* Si self-diffusion along the Σ5 (210)[001] symmetric tilt grain boundary in diamond-cubic Si, charge state of the defect: 0: HSE06 (remark: not checked against measurements) activation energy including any defect formation (along [001]) 3.62 eV, activation energy including any defect formation (along [1-20]) 3.63 eV
* amorphous oxide with a metal composition of In:Ga:Zn = 1:3:6, O atom (bonded to 1 In, 1 Ga and 2 Zn; 2.39 Å from the defect) at an O vacancy with one H 2.4 Å away (charge -1; as H on metal; the missing O was bonded to 2 In, 1 Ga and 1 Zn; the metals nearest to the vacant site are In at 1.7 Å, Ga at 1.9 Å, Zn at 2.3 Å, In at 2.6 Å and Zn at 3.4 Å): LAK on r2SCAN geometries (remark: such values missed their lab check; a learned potential made the glass; it may ionize in a larger cell; metals trap two of the electrons, and in HSE06 such forms are almost never as stable as charge +1; the sign means little, as η is near 1) quadrupole coupling C_Q of ¹⁷O 1.14 MHz
* cubic yttrium oxide in Ia-3, no. 206, complex formed by germanium substituting for yttrium and fluorine substituting for oxygen (GeY–FO), charge -1, spin 1/2, on the Y site with 6 O at a mean 2.28 Å, about C1 symmetry, nucleus: Y with 1 F at 2.22 Å and 5 O at 2.23 to 2.34 Å, 3.48 Å from the atom with the most spin: HSE06 (remark: the isotropic part lacks core polarization) isotropic ⁸⁹Y hyperfine coupling a -10.6 MHz, axial ⁸⁹Y hyperfine coupling b (A∥ = a + 2b) -1.70 MHz
* reaction IrCp(CO)2* → Ir(cyclo[CCHCHCHCH])(CO)2* + H* on Ir(100): RPBE//rev-vdW-DF2 (remark: this method puts whole depositions too far uphill; an adsorbate's ring lies on the surface, and has nearly left its metal) reaction energy (each species adsorbed separately) -0.56 eV
* V_N–2F complex near the HfO2/GaN(0001) interface, 1.5 Å deep in GaN, interface 1, Ga-face (0001) GaN/HfO2: HISS (remark: one site in one model; one charge is only metastable; includes a wider rearrangement of the stack; the same calculation in HSE06 missed its lab check) transition level above valence band of GaN (+1/0) 4.65 eV
* AlH(CH3)2* → Al(CH3)2* + H* over Al-terminated Al3Ta(110) in the presence of 3.6 N(CH3)2 per nm², 1.4 nm² surface supercell: harmonic transition-state theory on RPBE//rev-vdW-DF2 (remark: the reactant is unbound in this method, so this means little) log10 of the forward rate constant in s⁻¹ (200 °C) 8.8, log10 of the forward rate constant in s⁻¹ (300 °C) 9.6, log10 of the forward rate constant in s⁻¹ (400 °C) 10.2
* molybdenite (molybdenum disulfide) in P6_3/mmc, no. 194, complex formed by oxygen substituting for sulfur and niobium substituting for molybdenum (OS–NbMo), 2H stacking, cell parameters taken from experiment, defect charge -1: r²SCAN Bader charge of S (one atom 2.4 Å from the defect's centre) -0.69 e, Bader charge of Mo (mean over 2 atoms 2.4 Å from the defect's centre) 1.37 e, Bader charge of S (mean over 2 atoms 2.7 Å from the defect's centre) -0.72 e, Bader charge of S (mean over 2 atoms 3.2 Å from the defect's centre) -0.71 e, Bader charge of Mo (mean over 2 atoms 3.4 Å from the defect's centre) 1.23 e, Bader charge of S (mean over 2 atoms 3.4 Å from the defect's centre) -0.65 e
* P-4m2 phase of GaAlAs2 with carbon substituted for 3.12% of its gallium atoms (3.4×10²⁰ dopants per cm³), ordered-alloy model without spin-orbit coupling, periodic arrangement of neutral dopant atoms, undoped bulk r2SCAN cell dimensions: TASK on r2SCAN geometries (remark: not checked against measurements; the conduction band edge is ill-defined) shift on doping of the fourth-lowest level into which the conduction band edge splits (majority spin) 0.380 eV, spectral weight of the fourth-lowest level into which the conduction band edge splits (majority spin) 10 %
* interstitial B near the interface of amorphous SiO2 on amorphous InGaZnO4, 0.6 Å into the amorphous SiO2 from interface 2, bonded to 3 O at charge +3, bonded to 3 O at charge +1: HSE06 (remark: one site in one model; one charge is only metastable; includes a wider rearrangement of the stack; the defect moves or rebonds away from this site; not converged with the cell's size; an unsure charge correction; this method missed its lab check; includes rebonding) mass-weighted displacement ΔQ between the charge states (+3/+1) 33.6 amu^½ Å
* aqueous cleavage of the Si-H bond of Si-H on the dimer of a nine-atom cage cut from Si(100) and capped with H (a cluster model of silicon) by OH⁻ with N(CH3)4⁺, explicit solvation by 3 extra waters, 1 molar etchant in preassociated form, associative channel, distinct from the lowest channel identified: LC-ωPBE-D3(BJ)/SMD//B3LYP-D4 (remark: this method missed its lab check) Gibbs energy barrier at 25 °C (largest rise from the reactants or any minimum reached first) 70.3 kJ/mol
* amorphous oxide with a metal composition of In:Ga:Zn = 5:1:3, O atom (bonded to 3 In; 3.73 Å from the defect) at an O vacancy holding one H (charge -1; as H on metal; the missing O was bonded to 3 In and 1 Zn; nearest metals In at 2.0 Å, In at 2.0 Å, Zn at 2.3 Å, In at 2.5 Å and In at 3.7 Å): r²SCAN (remark: such values missed their lab check; a learned potential made the glass; it may ionize in a larger cell; metals trap two of the electrons, and in HSE06 such forms are almost never as stable as charge +1) quadrupole coupling C_Q of ¹⁷O 6.16 MHz, field-gradient asymmetry η 0.41
* fluorine in-diffusion at Rh(110), fluorine at 1.6 atoms per nm², moving from its lowest energy minimum at depths up to 2.15 Å to its lowest at depths of 2.15 to 4.3 Å: BEEF-vdW + harmonic transition-state theory on rescaled rev-vdW-DF2 geometries and vibrations (remark: not checked against measurements; a host atom moved far off its site) log10 of the rate constant in s⁻¹ (200 °C) -1.2, log10 of the rate constant in s⁻¹ (300 °C) 1.2, log10 of the rate constant in s⁻¹ (400 °C) 2.8